First-principles data

Calculations on AlCpCl2 adsorbed on Al/Cu-terminated θ-CuAl2(101) with rev-vdW-DF2 yield a r_max(Al–Cl), adsorbate-internal bonds of 2.32 angstrom.